First-principles data

Formula, Space group, System, Functional, Remark, Result
Ni2GeO4, Fd-3m, "point defect Va_Ni×, 28 atoms/cell", r²SCAN+rVV10, -, net magnetic moment of the simulation cell (spin only) 12 μ_B; largest local spin magnetic moment μ_spin 1.612 μ_B
AuCuAl4, Cmme, "Cd substituting for Al (next to 11 Al and 4 Cu), 12.5% Cd", r²SCAN, -, electronic density of states near the Fermi level (within about 0.4 eV) 0.365 states/eV per atom
Ti3TaAl8, Imm2, "neutral Ti vacancy (site 3 of 3), 24-atom cell", PBEsol, -, average outward relaxation of the first-neighbor shell around the defect -0.021 Å; largest displacement of a host atom 0.061 Å
TiSnS4, Imma, "(110) surface, 5.1 Å film", HSE06, -, electron affinity (EA) 4.89 eV
ordered CuAl0.5Ga0.5S2, I-4, -, MACE-MPA-0 (machine-learned potential), doubtful: the result may have an error that comes from the set-up or the analysis, "E_mix (ref. CuGaS2 and CuAlS2, both I-42d) -1.187 meV atom⁻¹"
L12 TiCo3, Pm-3m, -, PBE, -, net spin moment 0.61 μ_B/atom
NiAs-type SnCu, -, "(10-10) slab, film 10.7 angstroms in thickness", PBEsol, -, work function 4.39 eV
1T-HfSe2, P-3m1, "sheet, 2 layers", HSE06@PBE, -, electron affinity (EA) 4.63 eV
SnGe5Si2, P3m1, "neutral Si-on-Ge antisite (site 5 of 5), 32-atom cell, from the pure elements", LAK, doubtful: it includes the strain energy of another functional's geometry, E_form 0.10 eV
aluminum gallium magnesium sulfide AlGaMgS4, R3m, "2D form, 2 ML", PBE+D3(BJ), -, energy of cleavage 0.93 J/m^2
cadmium chromium selenide CdCrSe2, R3m, "(11-20) slab, film 4.2 angstroms in thickness", PBEsol, -, valence band maximum below the vacuum level 4.13 eV
SnCdTe2, R-3m, "neutral Sn interstitial, 28-atom cell", PBEsol, -, largest displacement of a host atom 2.757 Å
ordered In0.5Ga0.5AlO3, Cm, -, PBE+D3, doubtful: it includes the strain energy of another functional's geometry, "E_mix (ref. GaAlO3 and InAlO3, both Cm) 65.78 meV atom⁻¹"
Ga4Al3PAs6, R3m, -, PBEsol, -, bulk modulus 72 GPa
tetragonal SrWO4, -, "(001) slab, film 8.9 angstroms in thickness", LDA, -, electron affinity (EA) 3.04 eV
ruthenium oxide RuO2, Pa-3, "(110) slab, film 5.1 angstroms in thickness", PBEsol, -, electronic density of states near the Fermi level (within about 0.2 eV) 0.620 states/eV per atom
Li2FeNiO4, I-4m2, -, PW91, -, net spin moment 0.44 μ_B/atom
nickel oxide NiO, R-3m, "point defect F_O, 1 in every 14 substituted", WC, doubtful: it includes the strain energy of another functional's geometry, ΔE_sub 0.46 eV
ordered Si0.5Ge0.5, Imm2, "point defect Va_Ge×, biaxially strained by -1.2% in the (110) plane, supercell of 32 atoms, silicon-rich", PBE, -, E_form 3.54 eV
SrCaZrRuO6, I-4, -, SevenNet-0 (machine-learned potential), -, mean atomic volume 13.1 A^3/atom
lithium oxide Li2O, R-3m, "point defect Zn_Li, +1.6% biaxial strain in the (111) plane, 1/16 doping", r²SCAN+D3(BJ), -, net magnetic moment of the simulation cell (spin only) 0.969 μ_B; largest local spin magnetic moment μ_spin 0.189 μ_B
La2Rh2Cd, P4/mbm, "(100) surface, 7.6 Å film", MACE-MPA-0 (machine-learned potential), -, γ_surf 0.87 J/m^2
ordered InSe0.75S0.25, P3m1, "point defect In_i×, 32-atom supercell, referenced to the pure elements", PBE+D3, doubtful: it includes the strain energy of another functional's geometry, E_form 1.72 eV
ordered Na0.5Li0.5Ta0.5Nb0.5O3, R3, -, rSCAN, doubtful: it includes the strain energy of another functional's geometry, "E_mix (ref. NaLiNb2O6 and NaLiTa2O6, both R3) 3.065 meV atom⁻¹"